At the HSE06 + spin-orbit coupling level, monoclinic CuSi2P3 (Cc) shows an intrinsic charge-carrier density (ni, 600 K) of 5.8e+15 per cm³ and an intrinsic charge-carrier density (ni, 900 K) of 2.8e+17 per cm³. At the r2SCAN + spin-orbit coupling level, SrY2S4 (Cmcm) shows an intrinsic charge-carrier density (ni, 900 K) of 2.9e+15 per cm³. According to r2SCAN + spin-orbit coupling, triclinic Fe(C4H4N8)(SCN)2·2H2O (P-1) (remark: The undoped crystal's own electrons and holes change the coefficient by 10 μV/K or more up to 10¹⁹ per cm³ at 600 K and up to 10²⁰ at 900 K, and the second set's often at heavier doping and lower temperature too. Those values, of which some even have their sign reversed, hang on the gap, and on giving electrons and holes the same relaxation time. r2SCAN usually makes a gap too narrow. HSE06 gives these bands a gap of 1.83 eV; The holes are so heavy that they may hop rather than move in bands, which the calculation assumes) has an intrinsic charge-carrier density (ni, 600 K) of 2.5e+18 per cm³ and an intrinsic charge-carrier density (ni, 900 K) of 3.5e+19 per cm³. At the r2SCAN + spin-orbit coupling level, rhombohedral ordered ZnSe0.8S0.2 (R3m) shows an intrinsic charge-carrier density (ni, 900 K) of 3.3e+14 per cm³. According to HSE06 + spin-orbit coupling, tetragonal ThAl4C4 (I4/m) has an intrinsic charge-carrier density (ni, 300 K) of 3e+16 per cm³, an intrinsic charge-carrier density (ni, 600 K) of 3.2e+18 per cm³ and an intrinsic charge-carrier density (ni, 900 K) of 2e+19 per cm³. At the r2SCAN + spin-orbit coupling level, TiAl3-type NbGa3 (remark: The undoped crystal's own electrons and holes change the coefficient by 10 μV/K or more up to 10²¹ per cm³ at 300 K, up to 10²¹ at 600 K and up to 10²¹ at 900 K, and the second set's often at heavier doping and lower temperature too. Those values, of which some even have their sign reversed, hang on the overlap, and on giving electrons and holes the same relaxation time. HSE06 gives these bands no gap) shows an intrinsic charge-carrier density (ni, 300 K) of 5e+20 per cm³, an intrinsic charge-carrier density (ni, 600 K) of 5.7e+20 per cm³ and an intrinsic charge-carrier density (ni, 900 K) of 6.7e+20 per cm³. At the r2SCAN + spin-orbit coupling level, orthorhombic CsAuTe (Pmma) shows an intrinsic charge-carrier density (ni, 900 K) of 1.7e+16 per cm³. According to HSE06 + spin-orbit coupling, sylvanite (AgAuTe4) has an intrinsic charge-carrier density (ni, 300 K) of 1.5e+18 per cm³, an intrinsic charge-carrier density (ni, 600 K) of 9.5e+18 per cm³ and an intrinsic charge-carrier density (ni, 900 K) of 3e+19 per cm³.